| crystal | symmetry | theory | result |
|---|---|---|---|
| LaPrGeCl2 | P3m1, no. 156 | r²SCAN+rVV10 | hole effective mass in the ab plane 0.92 mₑ; c-axis hole effective mass 11 mₑ |
| nickel cobalt pyrophosphate (NiCoP2O7) | C2, no. 5 | r²SCAN+U | hole mass 6° off [101] 8.6 mₑ; hole mass 15° off [10−1] 48 mₑ |
| BaCr2O4 | Pmmn, no. 59 | r²SCAN+U | mh* (∥ a) 2.4 mₑ; c-axis hole effective mass 20 mₑ |
| Bi4B6O15 | C2/c, no. 15 | DFT-r2SCAN | effective mass of holes in the b direction 5.4 mₑ; hole mass 8° off [10−1] 8.6 mₑ; hole mass 19° off [101] 15 mₑ |